aqueous oxidation of the Si-H bond of Si(BH3⁻)(SiH3)(OH)-H (a cluster model of silicon with boron) by peracetic acid, 3 further explicit waters, etchant at 1 mol/L, one-step oxidation | ωB97M-V/SMD//B3LYP-D4 (remark: this method missed its lab check) | electronic energy of the pre-reaction complex with respect to the separated reactants: -42.1 kJ/mol | electronic energy of the transition state relative to the separated reactants (Si-O forms, H-O forms, Si-H breaks and O-O breaks): 48.4 kJ/mol | electronic energy of the post-reaction complex with respect to the separated reactants: -488.0 kJ/mol
Si–Si bond rupture in aqueous medium with H2F3⁻ as the etching species (silicon represented by the cluster SiH2(SiH3)–SiH3), 3 further explicit waters, etchant at 1 mol/L, associative path | ωB97M-V/SMD//B3LYP-D4 (remark: this method missed its lab check) | electronic energy of the pre-reaction complex with respect to the separated reactants: -20.8 kJ/mol | ΔE_elec of TS1 (Si–F formation, 2 H transfers) vs. separated reactants: 11.8 kJ/mol | electronic energy of the adduct intermediate relative to the separated reactants: 5.2 kJ/mol | electronic energy of the second transition state relative to the separated reactants (Si-Si breaks and 2 H transfers): 54.7 kJ/mol | electronic energy of the post-reaction complex with respect to the separated reactants: -118.0 kJ/mol
aqueous Hf(OH)3-OHf(OH)3 + OH⁻ reaction (Hf–O cleavage, HfO2 cluster model), no further explicit waters, etchant at 1 mol/L, hydrolysis | ωB97M-V/SMD//B3LYP-D4 (remark: this method missed its lab check; includes the metal's uptake of water; the metal may hold too few waters; with so few waters the separated reactants lie too high, so the etchant seems too reactive; forms with a further bridge, which can be much lower, were left out) | electronic energy of the pre-reaction complex with respect to the separated reactants: -140.5 kJ/mol | TS electronic energy relative to free reactants (Hf-O bond breaking): -53.3 kJ/mol | electronic energy of the post-reaction complex with respect to the separated reactants: -52.7 kJ/mol
the aqueous cleavage of the Si-N bond of Si(NHSiH3)2(NH2)-NH2 (a cluster model of silicon nitride) by water, 3 further explicit waters, in pure water, associative path | ωB97M-V/SMD//B3LYP-D4 (remark: this method missed its lab check) | electronic energy of the pre-reaction complex with respect to the separated reactants: -36.3 kJ/mol | ΔE_elec of TS1 (Si-O formation) vs. separated reactants: 30.7 kJ/mol | electronic energy of the adduct intermediate relative to the separated reactants: -69.0 kJ/mol | ΔE_elec of the Si–N bond-breaking transition state TS2 vs. separated reactants: -56.8 kJ/mol | electronic energy of the post-reaction complex with respect to the separated reactants: -81.2 kJ/mol
the aqueous cleavage of the Sn-O bond of Sn(OH)3-OSn(OH)3 (a cluster model of SnO2) by OH⁻, no further explicit waters, etchant at 1 mol/L, hydrolysis | ωB97M-V/SMD//B3LYP-D4 (remark: this method missed its lab check; includes the metal's uptake of water; the metal may hold too few waters; with so few waters the separated reactants lie too high, so the etchant seems too reactive; forms with a further bridge, which can be much lower, were left out) | electronic energy of the pre-reaction complex with respect to the separated reactants: -167.1 kJ/mol | TS electronic energy relative to free reactants (Sn-O bond breaking): -75.3 kJ/mol | electronic energy of the post-reaction complex with respect to the separated reactants: -83.7 kJ/mol
aqueous SiHF2-GeH3 + OH⁻ reaction (Si–Ge cleavage, SiGe cluster model), 3 further explicit waters, etchant at 1 mol/L, associative path | ωB97M-V/SMD//B3LYP-D4 (remark: this method missed its lab check) | electronic energy of the pre-reaction complex with respect to the separated reactants: -21.1 kJ/mol | ΔE_el (separated reactants → INT1 adduct): -133.6 kJ/mol | ΔE_elec of the Si–Ge bond-breaking transition state TS2 vs. separated reactants: -94.6 kJ/mol | electronic energy ΔE of intermediate 2 (after bond scission, with a new group bound to the centre) referenced to the free reactants: -109.3 kJ/mol | TS3 electronic energy (H transfer, vs. free reactants): -91.7 kJ/mol | electronic energy of the post-reaction complex with respect to the separated reactants: -229.1 kJ/mol
aqueous Si(OH)3-OSi(OH)3 + H2PO4⁻ reaction (Si–O cleavage, SiO2 cluster model), 3 further explicit waters, etchant at 1 mol/L, associative path | ωB97M-V/SMD//B3LYP-D4 (remark: this method missed its lab check) | electronic energy of the pre-reaction complex with respect to the separated reactants: -81.5 kJ/mol | ΔE_elec of TS1 (Si-O formation) vs. separated reactants: -36.5 kJ/mol | electronic energy of the adduct intermediate relative to the separated reactants: -43.9 kJ/mol | electronic energy of TS2 (Si-O bond cleavage and H transfer) relative to the separated reactants: -16.1 kJ/mol | electronic energy of the post-reaction complex with respect to the separated reactants: -73.6 kJ/mol
the aqueous cleavage of the Si-Cl bond of SiCl2(OH)-Cl by water (helped by HF), 3 further explicit waters, etchant at 1 mol/L, associative path | ωB97M-V/SMD//B3LYP-D4 (remark: this method missed its lab check) | electronic energy of the pre-reaction complex with respect to the separated reactants: -30.0 kJ/mol | electronic energy of TS1 (Si–O bond formation and H transfer) relative to the separated reactants: -17.2 kJ/mol | ΔE_el (separated reactants → INT1 adduct): -37.8 kJ/mol | ΔE_elec of transition state TS2 (2-fold H transfer) vs. separated reactants: -24.0 kJ/mol | E_el(INT2, adduct) − E_el(separated reactants): -47.2 kJ/mol | electronic energy change from the separated reactants to the third transition state, in which the Si–Cl bond is cleaved and H is transferred: -37.4 kJ/mol